Simulation summary

When a nitrogen dopant on an oxygen site adjacent to a vacancy on the oxygen sublattice in C-type yttria (charge +2, spin 1/2, about C1 symmetry, nucleus: O with 4 Y at 2.22 to 2.42 Å, 4.16 Å from the atom with the most spin) is calculated with DD-PBE0 on HSE06 geometries, the ¹⁷O Fermi contact term is -3.59 MHz, the anisotropic part b of the ¹⁷O hyperfine interaction (A∥ = a_iso + 2b) is -2.19 MHz, the ¹⁷O C_Q is -1.31 MHz and the atomic spin population (Voronoi partitioning) is 0.012 electrons.

We ran HSE06 on an iron dopant on a gallium site adjacent to lithium in an interstitial position in wurtzite gallium(III) nitride (charge 0, spin 2, about Cs symmetry, nucleus: N with 1 Li at 1.89 Å, 3 Ga at 1.93 to 1.97 Å and 1 Fe at 2.15 Å, 2.15 Å from the atom with the most spin, mean of 2 alike) and found that its ¹⁴N isotropic hyperfine coupling constant is 3.58 MHz, its ¹⁴N anisotropic hyperfine constant b (A∥ = a + 2b) is 0.66 MHz, its C_Q(¹⁴N) is -1.15 MHz, its electric field gradient asymmetry parameter is 0.69, its atomic spin population (Voronoi partitioning) is 0.048 electrons and its s-orbital spin population in the atom's PAW sphere is 0.005 electrons.